DFT results

CaUF6 (#225) was studied in r²SCAN+U shifted to the HSE06 gap, where its refractive index in the long-wavelength limit equals 1.39, its electronic contribution to the dielectric constant equals 1.93, its index of refraction n for 589 nm light equals 1.40, its Abbe number (ν_d) equals 68, its photon energy at which the direct absorption coefficient reaches 1 μm⁻¹ equals 6.73 eV and its calculated offset of the absorption onset above the band gap equals 3.11 eV. Within r²SCAN+U shifted to the HSE06 gap, Fe(H2PO4)3 (#167) is found to have a refractive index in the long-wavelength limit of 1.52, an electronic contribution to the dielectric constant of 2.32, an index of refraction n for 589 nm light of 1.54, a birefringence Δn at long wavelengths of 0.002, a birefringence Δn at 589 nm of 0.004 and an Abbe number (ν_d) of 36. Within r²SCAN+U shifted to the HSE06 gap, MnTaO3F (#2) is found to have a refractive index in the long-wavelength limit of 1.90, an electronic contribution to the dielectric constant of 3.63, an index of refraction n for 589 nm light of 1.94, a birefringence Δn at long wavelengths of 0.142, a birefringence Δn at 589 nm of 0.151 and an Abbe number (ν_d) of 35. Within r²SCAN+rVV10 shifted to the HSE06 gap, BaSrAsBr (R3m) is found to have a refractive index in the long-wavelength limit of 2.35, an electronic contribution to the dielectric constant of 5.50, an index of refraction n for 589 nm light of 2.81, a birefringence Δn at long wavelengths of 0.026, a birefringence Δn at 589 nm of 0.168 and a photon energy at which the direct absorption coefficient reaches 1 μm⁻¹ of 2.01 eV.